DFT results

Within transition-state theory on r2SCAN+rVV10 (no better than guessing on published processes), the initial uptake of bis(ethylcyclopentadienyl)ruthenium with no inhibitor on bare Ir(111) versus methylated amorphous SiO2 (a model of SiOCH), with 2.8 Si-CH3 and 1.4 OH per nm² (at 10 Pa precursor) (remark: this method missed its lab check on sticking probabilities; first steps on ideal surfaces, not a film's selectivity; one patch of a glass that a learned potential made; the limits are for a further step that takes 1 s or no time; the slab may have a lower form; this approach missed its lab check on selectivity; uptake on Ir(111) may be too high; uptake on SiOCH may be too high) is found to have a lower limit of the common logarithm of the Ir(111)-to-SiOCH uptake-rate ratio at 150 °C of 18.8 and a maximum log10 ratio of uptake rates, Ir(111) over SiOCH, at 150 °C (upper bound) of 22.8.